Computed values

When Ag8In4Ga (Pmm2) is calculated with r²SCAN, the average volume of silver atoms by Bader partitioning is 19.3 Å3, the average volume of indium atoms by Bader partitioning is 20.9 Å3 and the average volume of gallium atoms by Bader partitioning is 18.0 Å3.

We ran r2SCAN+U on monoclinic MnCoLi$_3$O$_5$ (C2/m, #12) and found that its average volume of lithium atoms by Bader partitioning is 2.8 Å3, its average volume of cobalt atoms by Bader partitioning is 7.1 Å3, its average volume of manganese atoms by Bader partitioning is 6.5 Å3 and its average volume of oxygen atoms by Bader partitioning is 11.8 Å3.